(010)-oriented monoclinic Ga5AlN3Sb3 surface in Cm, 16.7 Å slab by DFT (r2SCAN) => CBM depth below vacuum 4.05 eV
(11-20)-oriented rhombohedral ordered Mg0.5Cd0.5Te surface in R3m, 9.2 Å slab by hybrid DFT (HSE06) => CBM depth below vacuum 3.36 eV
(100)-oriented orthorhombic Ag2GeS2Se surface in Cmc21, 5.9 Å slab by DFT (r2SCAN) => CBM depth below vacuum 4.02 eV
Hf5SSe9 in Cm, sheet, 2 layers by vdW-DF => CBM depth below vacuum 4.96 eV
monoclinic Hf2Zr2TiSe10 in Cm, two-dimensional crystal, 2L by r²SCAN+D3(BJ) => CBM depth below vacuum 5.36 eV
(100)-oriented monoclinic IrSiTe surface in P21/c, 17.3 Å slab by HSEsol => CBM depth below vacuum 4.65 eV
Cs2PdTeO6 in P-3m1, (11-20) surface, 12.8 Å film by hybrid DFT (HSE06) => CBM depth below vacuum 3.60 eV
(11-20)-oriented rhombohedral InAl3P2As2 surface in R3m, 8.0 Å slab by DFT (r2SCAN) => CBM depth below vacuum 4.06 eV
(010)-oriented monoclinic ordered In0.5Ga0.5S surface in P21/m, 11.0 Å slab by hybrid DFT (HSE06) => CBM depth below vacuum 3.38 eV
AlBP2 in Pmn21, (100) surface, 15.5 Å film by DFT (r2SCAN) => CBM depth below vacuum 3.80 eV
(11-20)-oriented rhombohedral PbSnSe2 surface in R-3m, 4.3 Å slab by DFT-LDA => CBM depth below vacuum 3.71 eV
Cs4ZnAs2 in R-3m, (11-20) surface, 15.4 Å film by DFT (PBEsol) => CBM depth below vacuum 1.93 eV